Computed values

Within r2SCAN, NbOI₂-structured monolayer NbOCl₂ (biaxial strain: -1%, starting geometry for relaxation: polar) (remark: not checked against measurements) is found to have a 2D stress along the metal-oxygen chain axis (positive if tensile) of -1.26 N/m and a 2D stress along the halogen-bridged axis (positive if tensile) of -0.81 N/m.